Formula	System	Functional	Remark	Isotropic ²⁷Al hyperfine coupling a [MHz]	Axial ²⁷Al hyperfine coupling b (A∥ = a + 2b) [MHz]
2H-aluminium nitride	C on the N site (CN), charge 0, spin 1/2, about Cs symmetry, nucleus: Al with 4 N at 1.89 to 1.92 Å, 4.79 Å from the atom with the most spin	PBEsol on HSE06 geometries	the isotropic part lacks core polarization	5.39	1.68
α-aluminum(III) oxide	defect pair of C on the O site and N on the O site (CO–NO), charge 0, spin 1/2, about C1 symmetry, nucleus: Al with 5 O at 1.84 to 2.01 Å and 1 N at 1.92 Å, 2.81 Å from the atom with the most spin	PBEsol on HSE06 geometries	the isotropic part lacks core polarization	70.8	4.21